{"formula": "Bi4As2Se3S", "sg": "Cm", "xc": "MS2", "remark": "doubtful: it includes the strain energy of another functional's geometry", "formation enthalpy [eV/atom]": -0.21}
{"formula": "Ta4N3", "sg": "#139", "case": "+0.8% uniaxial strain along [001]", "xc": "r²SCAN", "DOS within ~0.2 eV of E_F [states/eV per atom]": 0.271, "strain energy E_s [meV atom⁻¹]": 1.308, "uniaxial stress (tension positive) [GPa]": 4.308}
{"formula": "AgBGeO4", "sg": "#82", "xc": "HSE", "calculated band gap [eV]": 3.57}
{"formula": "Pb2MnTeO6", "sg": "#225", "case": "on the lattice of Ba2MnTeO6", "xc": "r²SCAN", "magnetic moment [μB per atom]": 0.50}
{"formula": "Hf2IrPtCu2Al2", "sg": "P-4m2", "xc": "PET-MAD-S 1.6 (machine-learned potential)", "atomic volume [Å³/atom]": 15.4}
{"formula": "Sc2MnRu2Sn", "sg": "#12", "xc": "HISS", "magnetic moment [μB per atom]": 0.51}
{"formula": "BaSrSeSO8", "sg": "#156", "xc": "r²SCAN", "electron effective mass m* [m₀]": 0.68}
{"formula": "LaPdCu2", "sg": "#160", "xc": "HSE", "min. optical phonon freq. at Γ (imag. as negative) [cm^-1]": 69.58}